Ru-decorated Σ3 (112)[1-10] coherent twin boundary of bcc Mo, substitutional solute on the Mo site, 8.22 atoms nm⁻² / PBEsol + Landauer transport (remark: the same calculation in r2SCAN missed its lab check on pure metals' clean boundaries; the solute changed the boundary's structure; may not be converged) / specific resistance added to the clean boundary's 0.089 fΩ m² / specific resistance 0.737 fΩ m² / mean electron reflection probability 47.8 % / Landauer conductance per area 0.6480 ×10¹⁵ S/m²